Task: estimate the DD-PBE0 on HSE06 geometries result for the (N<sub>i</sub> + As<sub>Si</sub>) complex in silicon (charge +1, spin 1/2, about C1 symmetry, nucleus: Si with 4 Si at 2.36 to 2.45 Å, 5.67 Å from the atom with the most spin) (remark: this charge is never the stable one).
Answer: spin density integrated over the atom's Voronoi cell 0.061 electrons

Task: estimate the DD-PBE0 on HSE06 geometries result for the (F<sub>O</sub> + Al<sub>Si</sub>) complex in α-quartz silica (charge -1, spin 1/2, about C1 symmetry, nucleus: Si with 3 O at 1.63 to 1.65 Å, with the most spin) (remark: this charge is never the stable one).
Answer: spin density integrated over the atom's Voronoi cell 0.561 electrons

Q: What does DD-PBE0 on HSE06 geometries give for the (F<sub>i</sub> + B<sub>C</sub>) complex in 4H-silicon carbide (space group P6<sub>3</sub>mc) (4H polytype, charge +1, spin 1/2, on the quasi-cubic site of C, about Cs symmetry, nucleus: Si with 1 F at 1.68 Å and 3 C at 1.82 to 1.84 Å, 2.96 Å from the atom with the most spin)?
A: The spin density integrated over the atom's Voronoi cell is 0.004 electrons.

Q: What does HSE06 give for Si on Hf's site next to interstitial O in monoclinic HfO2 (space group P21/c) (charge +1, spin 1/2, about C1 symmetry, nucleus: Hf with 8 O at 2.03 to 2.68 Å, 2.68 Å from the atom with the most spin)?
A: The spin density integrated over the atom's Voronoi cell is -0.004 electrons and the d-projected spin magnetization within the atom's PAW sphere is -0.004 electrons.

Task: estimate the r2SCAN on HSE06 geometries result for the Zn<sub>Si</sub> defect in sinoite (disilicon dinitride oxide) (charge -1, spin 1/2, about C1 symmetry, nucleus: Si with 1 O at 1.62 Å and 3 N at 1.71 to 1.73 Å, 1.73 Å from the atom with the most spin, the higher in isotropic coupling's size of 2 such).
Answer: spin density integrated over the atom's Voronoi cell -0.005 electrons

Q: What does PBEsol on HSE06 geometries give for the (P<sub>Si</sub> + P<sub>Si</sub>) complex in beta-silicon nitride (charge +1, spin 1/2, about C1 symmetry, nucleus: Si with 4 N at 1.72 to 1.75 Å, 5.99 Å from the atom with the most spin) (remark: this charge is never the stable one)?
A: The spin density integrated over the atom's Voronoi cell is 0.011 electrons.

Task: estimate the DD-PBE0 on HSE06 geometries result for the (H<sub>i</sub> + H<sub>i</sub>) complex in baddeleyite (zirconia) (charge +1, spin 1/2, about C1 symmetry, nucleus: Zr with 7 O at 2.04 to 2.32 Å, 4.0 Å from the atom with the most spin) (remark: this charge is never the stable one).
Answer: spin density integrated over the atom's Voronoi cell 0.027 electrons

Task: estimate the DD-PBE0 on HSE06 geometries result for the Si<sub>i</sub> defect in zinc-blende Si<sub>0.5</sub>Ge<sub>0.5</sub> (space group F-43m) (an ordered alloy, charge -1, spin 1/2, about C1 symmetry, nucleus: Si with 1 Si at 2.35 Å and 3 Ge at 2.41 Å, 4.34 Å from the atom with the most spin) (remark: the state is in doubt; probably depends on the cell's size).
Answer: spin density integrated over the atom's Voronoi cell 0.034 electrons

Q: What does DD-PBE0 on HSE06 geometries give for the V<sub>P</sub> defect in gallium phosphide (charge 0, spin 1/2, about Cs symmetry, nucleus: P with 4 Ga at 2.35 to 2.37 Å, 2.35 Å from the atom with the most spin, mean of 2 alike) (remark: this charge is never the stable one)?
A: The spin density integrated over the atom's Voronoi cell is 0.039 electrons.

Q: What does r2SCAN on HSE06 geometries give for the H<sub>i</sub> defect in zircon-type hafnium silicate (charge 0, spin 1/2, about C2 symmetry, nucleus: O with 1 Si at 1.63 Å and 2 Hf at 2.12 to 2.26 Å, 2.49 Å from the atom with the most spin, mean of 2 alike) (remark: this charge is never the stable one)?
A: The spin density integrated over the atom's Voronoi cell is 0.014 electrons.

Q: What does r2SCAN on HSE06 geometries give for the (V<sub>Ga</sub> + O<sub>As</sub>) complex in gallium arsenide (charge -1, spin 1/2, about Cs symmetry, nucleus: Ga with 4 As at 2.46 to 2.50 Å, 2.47 Å from the atom with the most spin, mean of 2 alike)?
A: The spin density integrated over the atom's Voronoi cell is 0.034 electrons.

Task: estimate the HSE06 result for the Mn<sub>Ga</sub> defect in gallium nitride (charge 0, spin 2, about C3v symmetry, nucleus: Mn with 4 N at 1.91 to 2.01 Å, part of the defect and with the most spin).
Answer: spin density integrated over the atom's Voronoi cell 3.811 electrons, atomic s spin population ρ<sub>s</sub> (PAW sphere) 0.024 electrons, net p-electron spin within the atom's projector augmented-wave sphere 0.051 electrons and d-projected spin magnetization within the atom's PAW sphere 3.646 electrons

Task: estimate the HSE06 result for the Ge<sub>Hf</sub> defect in ordered Hf<sub>0.5</sub>Zr<sub>0.5</sub>O<sub>2</sub> (space group Pc) (polar orthorhombic phase, Hf and Zr in alternate (001) planes, charge +1, spin 1/2, about C1 symmetry, nucleus: Hf with 7 O at 2.09 to 2.25 Å, 3.7 Å from the atom with the most spin).
Answer: spin density integrated over the atom's Voronoi cell -0.002 electrons and d-projected spin magnetization within the atom's PAW sphere -0.002 electrons

Task: estimate the PBEsol on HSE06 geometries result for the (H<sub>i</sub> + N<sub>O</sub>) complex in bixbyite indium oxide (space group Ia-3) (charge +1, spin 1/2, about C1 symmetry, nucleus: In with 5 O at 2.15 to 2.23 Å and 1 N at 2.19 Å, 2.19 Å from the atom with the most spin) (remark: this charge is never the stable one).
Answer: spin density integrated over the atom's Voronoi cell -0.005 electrons

Q: What does PBEsol on HSE06 geometries give for Ge on N's site in wurtzite AlN (space group P63mc) (charge 0, spin 1/2, about C1 symmetry, nucleus: Al with 4 N at 1.87 to 1.90 Å, 4.83 Å from the atom with the most spin)?
A: The spin density integrated over the atom's Voronoi cell is 0.007 electrons.